Crystal & Space group & Theory & Remark & ΔE_f [eV/atom] \\
\hline
S1 Se2 Te1 Zn4 & Pm & rVV10 & - & -0.5 \\
HfMo2C3 & P-3m1 & vdW-DF2 & doubtful: it includes the strain energy of another functional's geometry & -0.2 \\
Cd3 S2 Se1 & Pmn2_1 & PET-OMAD-S (machine-learned potential) & - & -0.6 \\
Ba2MgCu & R3m & PBEsol & - & 0.0 \\
Ba3Lu2S6 & I4/mmm & vdW-DF2 & - & -2.5 \\
Be1 Cu2 Pb1 Te4 & I-4 & rSCAN & doubtful: it includes the strain energy of another functional's geometry & -0.2 \\
Ga1 Li1 O4 Zn2 & I-42m & SevenNet-l3i5 (machine-learned potential) & - & -1.7 \\
Ba2 Ge1 Se4 & P2_1/m & PET-OMAD-S (machine-learned potential) & - & -1.3 \\